1. aqueous complex formation ([Co(H2O)6]^2+ + C5H8NO2^- = [Co(C5H8NO2)(H2O)4]^+ + 2 H2O), ligand, in any protonation state: L-prolinate: PBE0-D3(BJ)/SMD//B3LYP-D4 with 12 explicit outer waters (remark: the same calculation in ωB97M-V/SMD missed its lab check; the method's mean absolute error on like measurements is 2.2 log units) log10 of the binding constant at 25 °C 9.7
2. clean Ag(111) single-crystal surface, ordered monolayer of the thiol C6H6S (R-SH → RS* + ½ H2, R = phenyl), coverage 4.63 molecules nm⁻², 2 per surface cell: BEEF-vdW on rev-vdW-DF2 geometries (remark: this kind of calculation missed its lab check; without the metal adatoms that real thiolates bind; such changes were mostly too negative) change in work function on coating -0.59 eV
3. initially bare Si(100), with buckled dimers (p(2×2)), after adding 10.2 Cl per nm², one impact of a neutral 25 eV Ar atom, incident along the normal, on a line that passes 1.95 Å from Cl 1.1 Å below the top and 1.75 Å from Si 4.3 Å below the top, slab at 0 K, depths below the host's highest atom, negative above it: r²SCAN molecular dynamics (remark: one trajectory, not a mean) distance from the projectile to its nearest atom (at 39.2 fs) 2.60 Å, distance from the projectile to its nearest atom (at 46.1 fs) 2.31 Å, distance from the projectile to its nearest atom (at 68.2 fs) 1.84 Å, distance from the projectile to its nearest atom (at 76.8 fs) 1.92 Å, distance from the projectile to its nearest atom (at 233.4 fs) 2.81 Å, distance from the projectile to its nearest atom (at 380.4 fs) 2.99 Å
4. Os [P63/mmc], free-standing (0001) nanofilm (thickness 2.38 nm), 11 ML, T = 300 K, I ∥ [1-100]: r2SCAN (remark: not checked against measurements) ballistic conductance per width 38.0 G₀/nm, ballistic conductance per cross-sectional area 1.24 ×10¹⁵ S/m², ratio to the bulk's ballistic conductance per area 1.10, ratio to the bulk's conductivity (at the same constant relaxation time) 0.987
5. single Na atom on unsupported monolayer hexagonal BN with a one-ring, six-atom pore: r²SCAN+rVV10 (remark: not checked against measurements; the atom falls into the opening, which then holds it; leaving the opening costs more) barrier to pass through the sheet from where it lands 0.00 eV
6. the gas-phase dissociative electron attachment e⁻ + In(MeCp)Me2 → In(MeCp)Me⁻ (rearranged) + CH3: r²SCAN-D4//ωB97X-D3(BJ) (remark: not checked against measurements) thermochemical threshold energy at 0 K 0.59 eV
7. Heusler SnPd2Y, structure optimized with r2SCAN: PBEsol + Boltzmann transport with a constant relaxation time (remark: the same calculation in r2SCAN missed its lab check on Hall coefficients for a constant mean free path; the lattice has imaginary phonons at 295 K in one or more functionals) ordinary weak-field Hall coefficient at 295 K (negative if electron-like) 4.15 ×10⁻¹⁰ m³/C
8. amorphous SiO2 with 4.1 OH per nm², band of the Si-O stretch of OH bonded to Si (mixed with the motion of the slab's own bonds; one mode per cell) at the reacting site before the step O-H* + SiMe3(OEt) → O-SiMe3* + EtOH, 1.5 nm² cell: r²SCAN+rVV10 (remark: one small patch, and a learned potential made the glass; less sure, as it couples to atoms that were held) share of the named motion in the band 60 %